First-principles data

We ran r2SCAN+rVV10 on a surface Si atom (bonded to 3 N, and to Cl of the adsorbate; 0.3 Å below the adsorbate-free surface's top heavy atom) beside intact adsorbed Cl2 on clean (0001) surface of β-Si3N4 (θ = 0.67 nm⁻²) (remark: the surface is metastable, as it has a lower form; at best metastable, as a reacted form is lower) and found that its shortest bond length Si-N is 1.61 Å, its longest bond length Si-N is 1.78 Å and its bond length Si-Cl (to the adsorbate) is 2.33 Å.